Simulation summary

At the PBEsol level, the (101) surface of tetragonal TiRu5Si4 in P4/mmm (5.8 Å slab) shows a surface formation energy of 2.92 J m-2.
At the HSE06 level, the (100) surface of tetragonal BeCd2SeTe2 in I-4m2 (6.4 Å slab) shows a computed band gap of 1.96 eV.
According to r2SCAN+SOC, ScAu5 in P-62m has a density of states N(E) averaged over approximately EF ± 0.2 eV of 0.461 states/eV per atom.
According to r2SCAN, the (110) surface of tetragonal Co4Pt5Zn in P4/mmm (3.8 Å slab) has a surface formation energy of 2.06 J m-2.
According to SevenNet-l3i5 (machine-learned potential), tetragonal BaSrLa2Co4O10 in I4/mmm has a volume per atom of 13.5 Å³/atom.
At the r2SCAN level, triclinic Pd9PtAl4 in P1 (middle impurity pair) shows a closest separation of the Pt atom pair of 3.994 Å.
At the PBEsol level, the (10-10) surface of hexagonal TaNiSi in P-62m (5.3 Å slab) shows a surface formation energy of 3.08 J m-2.
According to PBEsol, the (100) surface of tetragonal Y2Au2Sn in P42/mnm (11.7 Å slab) has a vacuum work function of 3.47 eV.